Simulation summary

Formula  Space group  Case  Theory  Remark  Result
hexagonal La2O3  P-3m1  F on O's site next to Ge on La's site, charge -1, spin 1/2, on the O site with 4 La at a mean 2.39 Å, about C1 symmetry, nucleus: La with 7 O at 2.35 to 2.81 Å, 3.9 Å from the atom with the most spin  r2SCAN on HSE06 geometries  this charge is never the stable one  local spin population from Voronoi analysis 0.007 electrons
diamond cubic Si  Fd3̄m  Sb_Si–Te_Si complex, charge 0, spin 1/2, about C3v symmetry, nucleus: Si with 3 Si at 2.33 to 2.34 Å and 1 Te at 2.57 Å, with the most spin, mean of 3 alike  DD-PBE0 on HSE06 geometries  the cell is far too small for this state; the isotropic part lacks core polarization  ²⁹Si isotropic hyperfine coupling constant -8.68 MHz; b(²⁹Si) (A∥ = a + 2b) -9.17 MHz